Simulation summary

When a V atom (in C9H22O4V; bonded to 4 O, and to O of the surface) of the adsorbed product of the step O-H* + VO(OiPr)3 → O-V(OH)(OiPr)3* on low-cristobalite SiO2 (101) facet terminated by single silanols at 4.9/nm² (coverage 0.61 per nm²) is calculated with r2SCAN+rVV10 (remark: the product may have lower forms), the shortest V-O bond distance is 1.74 Å, the length of the longest vanadium–oxygen bond is 1.90 Å, the vanadium–oxygen bond distance to the surface is 1.85 Å and the height relative to the topmost heavy atom of the surface before adsorption is 1.4 Å.